TaNbO5 [Pmc21, No. 26] | DFT-PBE | distance from tantalum to the furthest atom in its first coordination sphere: 2.077 Å
TaMo3S6Se2 [Pm], -2% biaxial strain in the (001) plane | PBE+D3(BJ) | distance from tantalum to the furthest atom in its first coordination sphere: 2.555 Å | ε⊥ (normal to the (001) plane): 0.716 %
TaPtSe4 [P2/m, No. 10], under 1 GPa pressure | PBE+D3(BJ) | distance from tantalum to the furthest atom in its first coordination sphere: 2.602 Å | volume strain εV: -2.379 %
ScTaAl2 [Pmn21, No. 31] | DFT-PBEsol | distance from tantalum to the furthest atom in its first coordination sphere: 2.966 Å
ScTaO4 [Cmmm] | DFT-PBEsol | distance from tantalum to the furthest atom in its first coordination sphere: 2.016 Å
TaTi3Si4 [Pmmm], at 1.5 GPa | DFT-r2SCAN | distance from tantalum to the furthest atom in its first coordination sphere: 2.881 Å | volume strain εV: -1.047 %
TaW [Cmme, No. 67] | DFT-r2SCAN | distance from tantalum to the furthest atom in its first coordination sphere: 3.312 Å
ZrTi2TaVN5 [Imm2, No. 44], [001] axis strained uniaxially by -1.5% | DFT-PBE | distance from tantalum to the furthest atom in its first coordination sphere: 2.182 Å | average strain perpendicular to the loading direction: 0.403 %
lanthanum tantalate (LaTaO4) [Cmc21, No. 36], biaxially strained by -3.6% in the (001) plane | DFT-PBE | distance from tantalum to the furthest atom in its first coordination sphere: 2.220 Å | ε⊥ (normal to the (001) plane): 4.166 %
Ti3TaAl8 [Imm2, No. 44] | DFT-PBEsol | distance from tantalum to the furthest atom in its first coordination sphere: 3.018 Å
TaNb5N6 [Pmm2, No. 25], [100] axis strained uniaxially by -2% | DFT-PBE | distance from tantalum to the furthest atom in its first coordination sphere: 2.230 Å | average strain perpendicular to the loading direction: 0.432 %
Ta2PdS6 [C2/m], -1.5% uniaxial strain along [010] | PBE+D3(BJ) | distance from tantalum to the furthest atom in its first coordination sphere: 2.601 Å | average strain perpendicular to the loading direction: 0.287 %